When interstitial-type H defect near the boundary of non-crystalline Al$_{2}$O$_{3}$ on non-crystalline InGa$_{3}$Zn$_{2}$O$_{8}$ (d = 0.6 Å from interface 1 into a-InGa$_{3}$Zn$_{2}$O$_{8}$, bonding: 1 O (q = +1), 1 Ga + 1 Zn (q = -1)) is calculated with r²SCAN (remark: one site in one model; one charge is only metastable; the H stays a proton, with its electrons on the stack's own atoms; not converged with the cell's size; the same calculation in HSE06 missed its lab check), the transition level above valence band of amorphous InGa3Zn2O8 (+1/0) is 4.42 eV. We ran HSE06 on oxygen vacancy near the a-HfO$_{2}$/a-InGa$_{3}$Zn$_{2}$O$_{8}$ interface (1.4 Å into the a-InGa$_{3}$Zn$_{2}$O$_{8}$ from interface 1) (remark: one site in one model; one charge is only metastable; the glass itself may hold the carrier; includes a wider rearrangement of the stack; a lower structure may be missing; this method missed its lab check) and found that its transition level above valence band of amorphous InGa3Zn2O8 (+2/0) is 3.16 eV.